First-principles data

Crystal & Symmetry & Case & experimental value & Theory & Result \\
\hline
Cr$_5$ZnN$_2$ & No. 12 & - & - & r2SCAN meta-GGA & density 6.18 g/cm³; energy relative to competing phases 104 meV/atom; E$_{coh}$ 3.91 eV/atom; density of states at the Fermi level 0.33 per eV per atom \\
Li2NiRh5B2 & P4/mbm & - & - & r2SCAN meta-GGA & density 8.44 g/cm³; energy relative to competing phases 55 meV/atom; E$_{coh}$ 5.06 eV/atom; density of states at the Fermi level 0.56 per eV per atom \\
HgNiSe$_2$ & No. 24 & - & - & r²SCAN+rVV10 & density 7.37 g/cm³; energy relative to competing phases 131 meV/atom; E$_{coh}$ 2.96 eV/atom; density of states at the Fermi level 0.09 per eV per atom \\
Ag$_2$Se & No. 87 & - & Ag2Se (P212121): density = 8 g/cm³, cohesive energy = 2.91 eV per atom (heats of formation) & r2SCAN meta-GGA & density 5.84 g/cm³; energy relative to competing phases 38 meV/atom; E$_{coh}$ 2.85 eV/atom \\
Cu3O4 & Fm-3m & - & - & r2SCAN meta-GGA & density 4.83 g/cm³; energy relative to competing phases 179 meV/atom; E$_{coh}$ 3.78 eV/atom; density of states at the Fermi level 0.30 per eV per atom \\
CaBi$_2$ZrS$_6$ & No. 164 & - & - & r2SCAN meta-GGA & density 4.78 g/cm³; energy relative to competing phases 59 meV/atom; E$_{coh}$ 4.19 eV/atom \\
Ba$_5$Ti$_4$Ge(BO$_3$)$_{10}$ & No. 167 & - & - & r²SCAN+rVV10 & density 4.33 g/cm³; energy relative to competing phases 15 meV/atom; E$_{coh}$ 6.67 eV/atom \\
CaLaMgTaO$_6$ & No. 4 & - & - & r²SCAN+U & density 6.47 g/cm³ \\
SiAs$_2$Se$_7$ & No. 14 & - & - & r²SCAN+rVV10 & density 4.43 g/cm³; energy relative to competing phases 15 meV/atom; E$_{coh}$ 3.19 eV/atom \\
SnIrO4 & I41md & - & - & r²SCAN+rVV10 & density 9.15 g/cm³; energy relative to competing phases 67 meV/atom; E$_{coh}$ 5.15 eV/atom; density of states at the Fermi level 0.13 per eV per atom \\
TiIrO$_4$ & No. 13 & - & - & r2SCAN meta-GGA & density 8.03 g/cm³; energy relative to competing phases 118 meV/atom; E$_{coh}$ 5.88 eV/atom; density of states at the Fermi level 0.17 per eV per atom \\
HfZr$_3$C$_2$ & No. 31 & - & - & r2SCAN meta-GGA & density 7.75 g/cm³; energy relative to competing phases 60 meV/atom; E$_{coh}$ 7.14 eV/atom; density of states at the Fermi level 0.68 per eV per atom \\
Mn$_2$P & No. 225 & - & Mn2P (phase not stated): density = 6.32 g/cm³ (hexagonal) & r2SCAN meta-GGA & density 5.43 g/cm³; energy relative to competing phases 77 meV/atom; E$_{coh}$ 3.76 eV/atom; density of states at the Fermi level 0.36 per eV per atom \\
DyMnSi & Cmcm & - & - & r2SCAN meta-GGA & density 6.72 g/cm³; density of states at the Fermi level 0.57 per eV per atom \\
AgGaTe2 & I-42d & - & density = 6.05 g/cm³ (chalcopyrite, X-ray), cohesive energy = 2.81 eV per atom (heat of atomization) & r2SCAN meta-GGA & density 5.85 g/cm³; energy relative to competing phases -40 meV/atom; E$_{coh}$ 2.90 eV/atom \\
Hf$_3$Ti$_4$Fe$_{16}$Sb & No. 215 & - & - & r2SCAN meta-GGA & density 8.69 g/cm³; energy relative to competing phases 9 meV/atom; E$_{coh}$ 5.01 eV/atom; density of states at the Fermi level 0.49 per eV per atom \\
YRuVO$_6$ & No. 7 & - & - & r²SCAN+rVV10 & density 5.14 g/cm³; energy relative to competing phases 62 meV/atom; E$_{coh}$ 6.25 eV/atom; density of states at the Fermi level 0.11 per eV per atom \\
Zr2Zn2In & P4/mbm & no spin & - & r2SCAN meta-GGA & density 7.45 g/cm³; E$_{coh}$ 3.73 eV/atom; density of states at the Fermi level 0.539 per eV per atom \\
pyrite-type PtP2 & Pa-3 & - & density = 9.01 g/cm³ & r²SCAN+rVV10 & density 9.16 g/cm³; energy relative to competing phases -362 meV/atom; E$_{coh}$ 5.20 eV/atom \\
Ni2Pd2PtAg & P4/mmm & - & - & r2SCAN meta-GGA & density 12.51 g/cm³; E$_{coh}$ 4.39 eV/atom; density of states at the Fermi level 0.86 per eV per atom \\
Na$_2$MgPb & No. 63 & - & - & r2SCAN meta-GGA & density 3.83 g/cm³; energy relative to competing phases 71 meV/atom; E$_{coh}$ 1.85 eV/atom; density of states at the Fermi level 0.11 per eV per atom \\
Ti$_3$CrCo$_4$GeSi$_3$ & No. 6 & - & - & r2SCAN meta-GGA & density 6.34 g/cm³; energy relative to competing phases 14 meV/atom; E$_{coh}$ 5.14 eV/atom; density of states at the Fermi level 0.41 per eV per atom \\
Cr4Sb2P3 & C2/m & - & - & r²SCAN+rVV10 & density 5.77 g/cm³; energy relative to competing phases 111 meV/atom; E$_{coh}$ 3.78 eV/atom; density of states at the Fermi level 0.35 per eV per atom \\
TeO & No. 136 & - & TeO (amorphous): density = 5.68 g/cm³ & r²SCAN+rVV10 & density 4.85 g/cm³; energy relative to competing phases 163 meV/atom; E$_{coh}$ 3.35 eV/atom; density of states at the Fermi level 0.23 per eV per atom \\
ErFeZn$_2$ & No. 2 & - & - & r2SCAN meta-GGA & density 8.50 g/cm³; energy relative to competing phases 53 meV/atom; density of states at the Fermi level 0.54 per eV per atom \\
Rh2WO7 & P21 & - & - & r²SCAN+rVV10 & density 7.72 g/cm³; energy relative to competing phases 47 meV/atom; E$_{coh}$ 5.49 eV/atom; density of states at the Fermi level 0.28 per eV per atom \\
Sn$_3$SbAs & No. 156 & - & - & r²SCAN+rVV10 & density 6.82 g/cm³; energy relative to competing phases 34 meV/atom; E$_{coh}$ 3.26 eV/atom; density of states at the Fermi level 0.35 per eV per atom \\
Ca$_3$IrO$_5$ & No. 15 & - & - & r2SCAN meta-GGA & density 5.69 g/cm³; energy relative to competing phases 73 meV/atom; E$_{coh}$ 5.49 eV/atom \\
BaNiC & No. 11 & - & - & r2SCAN meta-GGA & density 5.49 g/cm³; energy relative to competing phases 170 meV/atom; E$_{coh}$ 4.72 eV/atom; density of states at the Fermi level 0.35 per eV per atom \\
Pt$_{17}$P$_{22}$ & No. 15 & spin-paired calculation & - & r²SCAN+rVV10 & density 10.87 g/cm³; E$_{coh}$ 5.31 eV/atom; density of states at the Fermi level 0.247 per eV per atom \\
CuMgNiCoSe$_4$ & No. 11 & - & - & r²SCAN+rVV10 & density 6.13 g/cm³; energy relative to competing phases 146 meV/atom; E$_{coh}$ 3.81 eV/atom; density of states at the Fermi level 0.25 per eV per atom \\
BaNi$_2$Al & No. 67 & - & - & r2SCAN meta-GGA & density 4.79 g/cm³; energy relative to competing phases 47 meV/atom; E$_{coh}$ 4.07 eV/atom; density of states at the Fermi level 0.56 per eV per atom \\